DFT results

crystal & symmetry & method & volume [A^3/atom] \\
\hline
Br6 Cs2 I1 Sb1 & Fm-3m & HSEsol & 40.6 \\
Cd1 Mg3 S4 & I-42m & HSEsol & 22.9 \\
MoSCl & P21/m & r²SCAN+rVV10 & 20.3 \\
Fe1 H1 Mn4 & I4/mmm & r²SCAN & 11.6 \\